DFT results

The (100) surface of La2Ni5C3 [P4/mbm] (ending in Ni over La) was studied in r²SCAN, where its electron work function equals 3.15 eV. A dilute Ba solute in B2 MnNi [Pm-3m] was studied in r²SCAN (remark: it replaces Mn; with a chemical potential of -0.47 eV for the replaced atom), where its heat of solution with respect to the pure elemental solute equals 4.51 eV. Within r2SCAN+rVV10, Na2MoO2F4·H2O [P2_12_12_1] is found to have an electron affinity of an isolated layer of 4.05 eV, a vertical distance between the top and bottom atoms of a layer of 8.90 angstrom, an interlayer spacing in the crystal of 9.29 angstrom and a minimum interlayer atom–atom distance of 1.94 angstrom. Ba2NiRhSi2 [P-4m2] was studied in r2SCAN+rVV10, where its theoretical single-layer band gap equals 0.00 eV. Within r²SCAN, the (10-11) facet of Ho2Zn17 [R-3m] (outermost layer half a layer of Zn, subsurface 2 Zn) is found to have a γ_surf of 1.28 J m-2. Within HSE06, F on Se's site in Ba2InSbSe5 [Cmc21] (site 4a at 0 0.28 0.03) (remark: further charges may be stable; By its imaginary polar vibration the perfect crystal would distort at 0 K, and these numbers are for the undistorted form) is found to have a (-1/+1) thermodynamic transition level above the valence band edge of 1.41 eV and a (-1/+1) thermodynamic transition level below the conduction band edge of 0.07 eV. Within HSE06, the C(B)–V(B) center in zinc-blende boron nitride (remark: v_B(-3) may not be converged) is found to have an E_b for n-type limit, E_F = E_c (isolated defects minus complex) of 1.08 eV. C on Sb's site in Al4SbAs3 [P-43m] (in the growth that favours it most) was studied in r2SCAN+rVV10 with HSE06 band edges, where its formation energy for E_F in the middle of the band gap equals 0.99 eV. Within r²SCAN, the point defect V(Ca)^× in CaPdSn [Pnma] (calcium-rich environment) is found to have a formation energy of 2.79 eV. Within r2SCAN with HSE06 band edges, a vanadium-on-hafnium antisite defect in cubic hafnium pyrovanadate [Pa-3] is found to have a no. of unpaired electrons for defect charge +1 of 0.00, a no. of unpaired electrons for defect charge 0 of 1, a no. of unpaired electrons for defect charge -1 of 2 and a no. of unpaired electrons for defect charge -2 of 3. Within r²SCAN, the dilute point defect B(Ge) in VGe2 (vanadium digermanide) [P6_222] is found to have an enthalpy of solution at saturation of 2.59 eV and a volume change of the host lattice of -9.2 Å³ per solute atom. The (110) facet of CrB-type CoY (outermost layer Y, subsurface Co) was studied in r²SCAN, where its outward displacement of the outermost Y atoms relative to the slab centre equals -0.19 angstrom. The (110) surface of TiFeRhGa [F-43m] (ending in TiFeRhGa over TiFeRhGa) was studied in r²SCAN, where its electron work function equals 4.60 eV. MgCoBO4 [Pnma] was studied in r²SCAN, where its theoretical energy gap equals 2.12 eV. Within r2SCAN with HSE06 band edges, Pt vacancy in Sr3ZnPtO6 [R-3c] (remark: further charges may be stable) is found to have a (0/+2) thermodynamic transition level above the valence band edge of 0.01 eV, a (0/+2) thermodynamic transition level below the conduction band edge of 4.38 eV, a (-4/-3) thermodynamic transition level above the valence band edge of 1.70 eV and a (-4/-3) thermodynamic transition level below the conduction band edge of 2.69 eV. Within HSE06, the (102) facet of Nb3O5 [Cc] (outermost layer Nb3O5, subsurface Nb3O5, from the bulk band edges) is found to have an electron affinity of 4.02 eV. Si on Al's site in Bi3Al5O12 [Ia-3d] (site 24d at 0.38 0 0.25) was studied in r2SCAN with HSE06 band edges, where its no. of unpaired electrons for defect charge +1 equals 0.00, its no. of unpaired electrons for defect charge 0 equals 1 and its no. of unpaired electrons for defect charge -1 equals 0.00. Within r²SCAN, a dilute Ca impurity in tau7-Al3Fe2Si3 (remark: it replaces Al) is found to have an enthalpy of solution at saturation of 2.63 eV and a volume change of the host lattice of 10.2 Å³ per solute atom. CrF6In [C2/m] was studied in r2SCAN+U+rVV10, where its exfoliation energy per unit area equals 20.6 meV/Å², its per-atom exfoliation energy equals 64 meV atom⁻¹, its ionization potential of the 2D sheet equals 8.30 eV and its electron affinity of an isolated layer equals 4.70 eV. Within r2SCAN with HSE06 band edges, interstitial Fe in alpha-Al2O3 [R-3c] (remark: further charges may be stable) is found to have a (0/+1) thermodynamic transition level above the valence band edge of 6.53 eV, a (0/+1) thermodynamic transition level below the conduction band edge of 1.56 eV, a (-2/0) thermodynamic transition level above the valence band edge of 7.66 eV and a (-2/0) thermodynamic transition level below the conduction band edge of 0.43 eV. Within r2SCAN+U, the (001) facet of β-nickel(II) oxalate (outermost layer O, subsurface O and C) is found to have a γ_surf of 0.36 J m-2. A dilute Rh impurity in ε-tantalum mononitride [P-62m] was studied in r²SCAN (remark: it replaces Ta; with a chemical potential of -1.69 eV for the replaced atom), where its heat of solution with respect to the pure elemental solute equals 2.40 eV. The point defect Al(Mg) in MgCN2 (magnesium cyanamide) [R-3m] was studied in r2SCAN with HSE06 band edges, where its (0/+1) thermodynamic transition level above the valence band edge equals 3.45 eV, its (0/+1) thermodynamic transition level below the conduction band edge equals 1.63 eV, its (-2/-1) thermodynamic transition level above the valence band edge equals 4.78 eV and its (-2/-1) thermodynamic transition level below the conduction band edge equals 0.30 eV. The (01-12) facet of FeGe2Rh4 [R-3m] (outermost layer 2 Rh, subsurface 2 Ge) was studied in r²SCAN, where its electron work function equals 4.60 eV. Within HSE06, the Hf(Ge)–V(Ge) center in alpha-quartz germania [P3_121] (remark: the host may rearrange around Hf_Ge–v_Ge(+1)) is found to have a (0/+1) thermodynamic transition level above the valence band edge of 0.38 eV and a (0/+1) thermodynamic transition level below the conduction band edge of 5.09 eV. The (102) facet of S3V [P2_1/m] (outermost layer half a layer of S, subsurface S, V, S, S, half a layer of S and S, from the bulk band edges) was studied in HSE06, where its electron affinity equals 4.06 eV. Within r²SCAN, the (100) facet of Pt3S8V2 [Pbam] (outermost layer S, subsurface Pt, S, S, V and S, from the bulk band edges) is found to have an ionization energy of 5.38 eV. Within HSE06, the point defect N(S) in AgBiP2S6 [P-1] (Wyckoff position 2i (0.32, 0.3, 0.03)) (remark: further charges may be stable) is found to have a (-1/0) thermodynamic transition level above the valence band edge of 0.05 eV and a (-1/0) thermodynamic transition level below the conduction band edge of 1.86 eV. The (011) facet of Cu3NbO16P4 [Pm] (outermost layer 2 O, subsurface P) was studied in r²SCAN, where its electron work function equals 8.07 eV. Within HSE06, the point defect Ge(As) in AsCsSe2 [Pbca] is found to have a (0/+1) thermodynamic transition level above the valence band edge of 0.33 eV, a (0/+1) thermodynamic transition level below the conduction band edge of 1.67 eV, a (-1/0) thermodynamic transition level above the valence band edge of 0.79 eV and a (-1/0) thermodynamic transition level below the conduction band edge of 1.21 eV. Within r2SCAN+rVV10, BiFO2Pb [P3m1] is found to have an exfoliation energy per unit area of 40.0 meV/Å², a per-atom exfoliation energy of 108 meV atom⁻¹, an exfoliation energy without layer relaxation of 81.7 meV/Å², a vacuum level difference between the two sides of the monolayer of 1.72 eV and a vertical distance between the top and bottom atoms of a layer of 3.82 angstrom. The (100) facet of YSeF (yttrium fluoroselenide) [P2_1/m] (outermost layer F, subsurface Y, from the bulk band edges) was studied in HSE06, where its ionization energy equals 6.20 eV.